LAK with a full core hole on r2SCAN geometries run on a-In-Ga-O (cation ratio In:Ga = 2:1), O atom (neighbours Ga at 1.87 Å (which has 4 O), Ga at 1.95 Å (4 O), Ga at 1.97 Å (5 O), In at 2.44 Å (6 O)), defect-free, quenched sample 7, 1 eV broadening, energy scale calibrated to ZnO's measured peak (remark: not checked against measurements; a learned potential made the glass) finished: peak cross-section of the O K-edge absorption (1st of 2 peaks) = 0.98 Mb, peak cross-section of the O K-edge absorption (2nd of 2 peaks) = 1.17 Mb
ωB97X-D3(BJ) run on activated complex through which H2S oxidatively adds to MoCl4 in the gas phase to yield MoH(SH)Cl4, singlet path finished: magnitude of the imaginary frequency = 188 cm-1, total Hirshfeld charge on the first reactant's atoms = -0.04 e
r2SCAN run on RuSi (Pm-3m, cubic), in tension along [221], other stresses relaxed (remark: past the first instability in r2SCAN) finished: transverse strain (perpendicular to the load and to [1-10], at 7.5% tensile strain) = -1.6 %, transverse strain (perpendicular to the load and to [1-10], at 10% tensile strain) = -2.1 %, transverse strain (perpendicular to the load and to [1-10], at 12.5% tensile strain) = -2.6 %, transverse strain (perpendicular to the load and to [1-10], at 15% tensile strain) = -3.3 %, transverse strain (perpendicular to the load and to [1-10], at 17.5% tensile strain) = -3.8 %, transverse strain (perpendicular to the load and to [1-10], at 20% tensile strain) = -4.4 %
rev-vdW-DF2 run on AlH3(N(CH3)3) adsorbed on Al/Ni-terminated NiAl(110) precovered with 3.2 PF3 per nm², 0.94 nm² cell finished: longest Al-H bond length within the adsorbate = 1.85 Å
r2SCAN+rVV10 run on F_S in a puckered GeS single layer without substrate (remark: such values missed their lab check) finished: transition level above valence band (+1/0) = 0.77 eV, transition level below conduction band (+1/0) = 1.21 eV, transition level relative to the vacuum level (+1/0) = -4.56 eV
r2SCAN molecular dynamics run on β-Si3N4(0001) (6.0 NH2/nm², 6.0 NH/nm²) after adding 2.7 HCl/nm², one impact of a neutral 25 eV Ar atom, incident along the normal, aimed at a point 0.1 Å from the highest Si atom, on a line that passes 1.66 Å from H 4.3 Å above the top and 1.73 Å from N 3.3 Å above the top, slab at 0 K, depths below the host's highest atom, negative above it (remark: one trajectory, not a mean) finished: depth of the projectile (at 37.7 fs) = -2.98 Å, depth of the projectile (at 44.3 fs) = -2.37 Å, depth of the projectile (at 54.4 fs) = -1.56 Å, depth of the projectile (at 71.3 fs) = -0.83 Å, depth of the projectile (at 137.3 fs) = 0.59 Å, depth of the projectile (at 242 fs) = -0.41 Å
HSE06-D3(BJ)//r2SCAN+rVV10 with a CCSD(T) cluster correction run on H-terminated Ge(110), reaction Cl(g) + H* → HCl(g) (abstraction by a radical) at a surface Ge atom, 1.36 nm² cell (remark: not checked against measurements) finished: reaction energy (from the separated reactants to the separated products) = -1.28 eV, reaction energy (from the separated reactants to the adsorbed products, before desorption) = -1.45 eV, desorption energy of the gaseous product = 0.17 eV
r2SCAN+rVV10 run on α-cristobalite SiO2(101) with single silanols (one OH per surface Si) at 4.9 per nm², reaction O-Mn(EtCp)* + H2O → O-Mn(OH)* + EtCpH (co-reactant's ligand exchange; following O-H* + Mn(EtCp)2 → O-Mn(EtCp)* + EtCpH; the grafted Mn is bonded to one O and one OH of the surface), 1.63 nm² cell finished: length of the new Mn-O bond in the product = 1.90 Å